Computed values

HSE06 hybrid DFT predicts that As on Ga's site with added H near the interface of Al2O3 on As-terminated In0.5Ga0.5As(001) (2.3 Å into the In0.5Ga0.5As from interface 1, the upper As-terminated (001) face of In0.5Ga0.5As against Al2O3) (remark: one site in one model; not checked against measurements) has a binding energy of H relative to an interstitial H 9.1 Å into the In0.5Ga0.5As, EF at the VBM of In0.5Ga0.5As (positive = bound) of 0.85 eV, a binding energy (positive if bound) relative to interstitial H 9.1 Å into the In0.5Ga0.5As, Fermi level at mid-gap of In0.5Ga0.5As of 1.06 eV and a H trapping energy relative to the H interstitial 9.1 Å into In0.5Ga0.5As (positive = bound), EF = EC of In0.5Ga0.5As of 1.06 eV.